Simulation summary

## RuSi [Pm-3m], in biaxial tension in (100), equal strains in the plane, free along its normal
r2SCAN meta-GGA results
remark: past the first instability in r2SCAN
volume change (at 8% biaxial strain): 12.9 %
volume change (at 10% biaxial strain): 16.3 %
volume change (at 12% biaxial strain): 19.7 %
volume change (at 14% biaxial strain): 22.5 %
volume change (at 16% biaxial strain): 24.4 %